First-principles data

calcium-doped HfO<sub>2</sub>, antipolar orthorhombic phase (Pbca), 3.12% of cation sites doped, 1.56% of oxygen sites vacant as compensation, on a (111) polar-phase template at -3% epitaxial strain, in its own energetically favored orientation, one Hf<sub>31</sub>CaO<sub>63</sub> quasirandom configuration
functional: r²SCAN+rVV10
effective coordination number of Ca: 5.8
mean bond length of Ca: 2.268 Å
effective coordination number of Hf: 6.7
mean bond length of Hf: 2.109 Å
effective coordination number of O: 3.4
mean bond length of O: 2.110 Å

polar orthorhombic (Pca21) ZrO2 with Ca on 3.12% of the cation sites and compensating vacancies on 1.56% of the O sites, clamped to the polar phase's (111) plane at -3% biaxial strain, in its own lowest orientation, one quasi-random Zr31CaO63 cell
functional: r²SCAN+rVV10
effective coordination number of Ca: 6.1
mean bond length of Ca: 2.284 Å
effective coordination number of Zr: 6.6
mean bond length of Zr: 2.122 Å
effective coordination number of O: 3.4
mean bond length of O: 2.124 Å